{"compound": "monoclinic YAgW₂O₈ (yttrium silver tungsten oxide)", "space_group": "C2/m, monoclinic", "method": "DFT-r2SCAN", "mean Bader charge (Ag) [e]": 0.75, "mean Bader charge (Y) [e]": 2.35, "mean Bader charge (W) [e]": 3.07, "mean Bader charge (O) [e]": -1.16}
{"compound": "hexagonal intermetallic Ti₂Nb₃Ru", "space_group": "P6₃/mmc, hexagonal", "method": "DFT-r2SCAN", "mean Bader charge (Ti) [e]": 1.15, "mean Bader charge (Nb) [e]": -0.13, "mean Bader charge (Ru) [e]": -1.93}
{"compound": "Ta5NbRu6", "space_group": "Immm", "method": "DFT-r2SCAN", "mean Bader charge (Ta) [e]": 1.23, "mean Bader charge (Nb) [e]": 0.86, "mean Bader charge (Ru) [e]": -1.17}
{"compound": "Mn3RuS6", "space_group": "R-3", "method": "DFT-r2SCAN", "mean Bader charge (Mn) [e]": 1.32, "mean Bader charge (Ru) [e]": 0.73, "mean Bader charge (S) [e]": -0.78}
{"compound": "Cu2IrO5", "space_group": "C2/c", "method": "DFT-r2SCAN", "mean Bader charge (Cu) [e]": 1.32, "mean Bader charge (Ir) [e]": 2.07, "mean Bader charge (O) [e]": -0.94}
{"compound": "CH4MoN2O4", "space_group": "P2/c", "method": "r²SCAN+rVV10", "mean Bader charge (Mo) [e]": 2.78, "mean Bader charge (C) [e]": 2.05, "mean Bader charge (O) [e]": -1.05, "mean Bader charge (N) [e]": -1.29, "mean Bader charge (H) [e]": 0.48}
{"compound": "hexagonal Zr₅Sb₃ (zirconium antimonide)", "space_group": "P6₃/mcm, hexagonal", "method": "DFT-r2SCAN", "mean Bader charge (Zr) [e]": 1.05, "mean Bader charge (Sb) [e]": -1.75}
{"compound": "hexagonal Zr₆BP₂", "space_group": "P6̄2m, hexagonal", "method": "DFT-r2SCAN", "mean Bader charge (Zr) [e]": 0.99, "mean Bader charge (B) [e]": -1.97, "mean Bader charge (P) [e]": -1.97}
{"compound": "orthorhombic LaNi₁₀Si₂ (lanthanum nickel silicide)", "space_group": "Immm, orthorhombic", "method": "DFT-r2SCAN", "mean Bader charge (La) [e]": 1.42, "mean Bader charge (Ni) [e]": -0.19, "mean Bader charge (Si) [e]": 0.23}
{"compound": "orthorhombic La₅Sn₂Ge (lanthanum tin germanide)", "space_group": "Pbam, orthorhombic", "method": "DFT-r2SCAN", "mean Bader charge (La) [e]": 1.19, "mean Bader charge (Sn) [e]": -1.98, "mean Bader charge (Ge) [e]": -2.01}
{"compound": "orthorhombic Ta₃Cr₈Si₈ (tantalum chromium silicide)", "space_group": "Pnma, orthorhombic", "method": "DFT-r2SCAN", "mean Bader charge (Ta) [e]": 0.98, "mean Bader charge (Cr) [e]": 0.51, "mean Bader charge (Si) [e]": -0.87}
{"compound": "monoclinic RbKAgCl₃ (rubidium potassium silver chloride)", "space_group": "P2₁/m, monoclinic", "method": "r²SCAN+rVV10", "mean Bader charge (Rb) [e]": 0.86, "mean Bader charge (K) [e]": 0.84, "mean Bader charge (Ag) [e]": 0.51, "mean Bader charge (Cl) [e]": -0.74}
{"compound": "trigonal CsHgCl₃ (cesium mercury chloride)", "space_group": "P3₂, trigonal", "method": "r²SCAN+rVV10", "mean Bader charge (Cs) [e]": 0.89, "mean Bader charge (Hg) [e]": 0.92, "mean Bader charge (Cl) [e]": -0.60}
{"compound": "rhombohedral MgRh₂IrO₆ (magnesium rhodium iridium oxide)", "space_group": "R3, rhombohedral", "method": "DFT-r2SCAN", "mean Bader charge (Mg) [e]": 1.76, "mean Bader charge (Rh) [e]": 1.37, "mean Bader charge (Ir) [e]": 1.75, "mean Bader charge (O) [e]": -1.04}
{"compound": "rhombohedral Ni₃RhS₆ (nickel rhodium sulfide)", "space_group": "R3, rhombohedral", "method": "DFT-r2SCAN", "mean Bader charge (Ni) [e]": 0.78, "mean Bader charge (Rh) [e]": 0.62, "mean Bader charge (S) [e]": -0.49}
{"compound": "rhombohedral intermetallic Ti₃Al₂", "space_group": "R3̄m, rhombohedral", "method": "DFT-r2SCAN", "mean Bader charge (Ti) [e]": 0.70, "mean Bader charge (Al) [e]": -1.05}
{"compound": "monoclinic K₅BaNbAs₄ (potassium barium niobium arsenide)", "space_group": "Cc, monoclinic", "method": "r²SCAN+rVV10", "mean Bader charge (K) [e]": 0.75, "mean Bader charge (Ba) [e]": 1.31, "mean Bader charge (Nb) [e]": 1.31, "mean Bader charge (As) [e]": -1.59}
{"compound": "Ba3Al2Si2", "space_group": "Immm", "method": "DFT-r2SCAN", "mean Bader charge (Ba) [e]": 1.16, "mean Bader charge (Al) [e]": 0.44, "mean Bader charge (Si) [e]": -2.18}
{"compound": "LaNi6Ge4", "space_group": "P-6m2", "method": "DFT-r2SCAN", "mean Bader charge (La) [e]": 1.47, "mean Bader charge (Ni) [e]": -0.15, "mean Bader charge (Ge) [e]": -0.15}
{"compound": "triclinic Ga₂RhC₄O₄Cl₇", "space_group": "P1̄, triclinic", "method": "r²SCAN+rVV10", "mean Bader charge (Ga) [e]": 1.65, "mean Bader charge (Rh) [e]": 0.67, "mean Bader charge (C) [e]": 1.16, "mean Bader charge (O) [e]": -1.13, "mean Bader charge (Cl) [e]": -0.59}
{"compound": "rhombohedral intermetallic SrMg₂Ni₉", "space_group": "R3̄m, rhombohedral", "method": "DFT-r2SCAN", "mean Bader charge (Sr) [e]": 1.25, "mean Bader charge (Mg) [e]": 1.59, "mean Bader charge (Ni) [e]": -0.49}
{"compound": "cubic Y₄ZnSe₃ (yttrium zinc selenide)", "space_group": "Pm3̄m, cubic", "method": "DFT-r2SCAN", "mean Bader charge (Y) [e]": 1.66, "mean Bader charge (Zn) [e]": -1.80, "mean Bader charge (Se) [e]": -1.61}
{"compound": "orthorhombic intermetallic NiRuIr₂", "space_group": "Pmmm, orthorhombic", "method": "DFT-r2SCAN", "mean Bader charge (Ni) [e]": 0.26, "mean Bader charge (Ru) [e]": 0.30, "mean Bader charge (Ir) [e]": -0.28}
{"compound": "hexagonal Ir₆Sn₅B₂ (iridium tin boride)", "space_group": "P6̄2m, hexagonal", "method": "DFT-r2SCAN", "mean Bader charge (Ir) [e]": -0.81, "mean Bader charge (Sn) [e]": 0.88, "mean Bader charge (B) [e]": 0.22}